Calculated properties

hexagonal La5In (P-62m, No. 189); DFT (r2SCAN); principal EFG component Vzz at the In site: -2.22 ×10²¹ V/m²; asymmetry parameter η of the In EFG tensor: 0.00; modulus of the indium nuclear quadrupole coupling e²Qq/h: 41.5 MHz; position of the highest-frequency peak in the indium NQR spectrum: 6.92 MHz
tetragonal ZrGeAs (P4/nmm, No. 129); DFT (r2SCAN); principal EFG component Vzz at the Zr site: 1.90 ×10²¹ V/m²; asymmetry parameter η of the Zr EFG tensor: 0.00; modulus of the zirconium nuclear quadrupole coupling e²Qq/h: 8.08 MHz; position of the highest-frequency peak in the zirconium NQR spectrum: 2.42 MHz; principal EFG component Vzz at the Ge site: -15.2 ×10²¹ V/m²; asymmetry parameter η of the Ge EFG tensor: 0.00